DFT results

W2Mo3S10 (Cm), sheet, 2 layers
functional: HISS+SOC
remark: doubtful
EA: 4.25 eV

Bi2OSF2 (Pmc21)
functional: SevenNet-0+D3(BJ) (machine-learned potential)
Voigt–Reuss–Hill shear modulus: 17.22 GPa
Hill-averaged Young's modulus: 45.21 GPa
ν_H: 0.312
longitudinal sound speed in the polycrystalline material: 2.767 km/s
aggregate shear-wave velocity V_S: 1.445 km/s
Debye temperature from elastic constants: 187.5 K

NbFeGe (010) surface (#62), 9.5 Å film
functional: HSE12s
computed VBM–CBM gap: 0.00 eV

Hf4S3Se5 (#6), neutral Hf vacancy (VHf) (site 1 of 4), 24-atom cell
functional: HSE06+D3(BJ)
remark: doubtful: the cell, or its vacuum, may be too small for this result
computed widest DOS gap near the Fermi level E_F: 0.980 eV
computed ε(lowest unoccupied) − ε(highest occupied): 0.311 eV

Nb4MoW3B4 (#8)
functional: r²SCAN
mean atomic volume: 12.9 Å^3/atom

Mg3La2Pd2 (C2/m)
functional: mBEEF
remark: doubtful: it includes the strain energy of another functional's geometry
formation energy: -0.64 eV/atom

HfRuFeGa (110) surface (#216), 4.3 Å film
functional: GGA-PBEsol
magnetic moment: 0.43 μB/atom

Pb7S3Se4 (#8), neutral Se on the S site (SeS) (site 2 of 3), 42-atom cell, from the pure elements
functional: LAK
remark: doubtful: it includes the strain energy of another functional's geometry
formation enthalpy: 0.30 eV

ScZrSnC (#164), Lu at the Sc position (LuSc), 1 in 8
functional: r²SCAN+SOC
N(E) within ~0.4 eV of E_F: 0.368 states/eV per atom

SrTeO4 (#13)
functional: r²SCAN
directional harmonic mean hole mass ⟨1/m_h*⟩⁻¹: 2.565 m_e

InAl3As3Sb (P3m1), (11-20) surface, 10.4 Å film
functional: GGA-PBEsol
EA: 4.00 eV

Li2RuSnO6 (Pnn2)
functional: HSE06
magnetic moment: 0.20 μB/atom

SrMg2PtIn (#107), Ag at the In position (AgIn), 1 in 5
functional: r²SCAN
energy of substitution: 0.31 eV

CuAsO4 (#109)
functional: r²SCAN
mean atomic volume: 9.5 Å^3/atom

Bi3SbV4O16 (#3)
functional: HSE06
mean atomic volume: 13.4 Å^3/atom

Rh4CoNi5 (100) surface (#12), 19.1 Å film
functional: AM05
work function: 4.42 eV

Y2Se2Te (#71)
functional: GGA-PBEsol
computed widest DOS gap near the Fermi level E_F: 1.253 eV
computed ε(lowest unoccupied) − ε(highest occupied): 1.253 eV

SrMoGeO5 (#15), neutral O vacancy (VO) (site 1 of 3), 32-atom cell
functional: r²SCAN+D3(BJ)
net spin magnetic moment per cell: 10 Bohr magnetons
largest atomic spin magnetic moment: 1.701 Bohr magnetons

LiBaP (11-20) surface (#194), 4.5 Å film
functional: HSEsol
computed direct band gap: 0.710 eV

RuNbO4 (#113), Se at the O position (SeO) (next to 1 Nb and 2 Ru), 1 in 16
functional: HSE06
remark: doubtful: the cell isn't fully relaxed
N(E) within ~0.4 eV of E_F: 0.064 states/eV per atom

Li2TeI6 (R-3), sheet, 2 layers
functional: r²SCAN+rVV10+SOC
cleaving energy: 0.22 J/m^2

ScHfMn4 (#216)
functional: r²SCAN
N(E) within ~0.4 eV of E_F: 0.864 states/eV per atom
electron spin polarization in an energy window around E_F: 27.45 %
largest atomic spin magnetic moment: 1.188 Bohr magnetons

Mg3HgS4 (Cmmm)
functional: r²SCAN
unit-cell parameter a: 7.489 Å
cell length b: 10.63 Å
cell parameter along the c axis: 3.751 Å

Ge2Mg2Se3Te (#8)
functional: HSE06
median optical transition energy: 3.658 eV

MgAgSn (#139)
functional: HSE06
remark: doubtful
N(E) within ~0.2 eV of E_F: 0.284 states/eV per atom

ScO (#166)
functional: r²SCAN+D3(BJ)
mean atomic volume: 14.1 Å^3/atom

KTlSe3 (110) surface (#36), 18.0 Å film
functional: WC
E_vac − E_VBM: 4.51 eV

Cu2AgInTiSe4 (#111)
functional: r²SCAN
mean atomic volume: 25.3 Å^3/atom

In12Ga3Si2N13 (C2), far pair
functional: TASK
computed widest DOS gap near the Fermi level E_F: 0.245 eV
computed ε(lowest unoccupied) − ε(highest occupied): 0.000 eV

KAuS3 (#15)
functional: GGA-PBEsol
lowest Γ-point phonon frequency excluding acoustic modes (imaginary reported as negative): 20.23 cm⁻¹

2H-Ag, substitutional Ta (TaAg), 1 in 36
functional: r²SCAN
energy of substitution: 2.37 eV

SrTcO3 (#74), neutral O vacancy (VO) (4-fold site), 30-atom cell
functional: HSE06
N(E) within ~0.4 eV of E_F: 0.383 states/eV per atom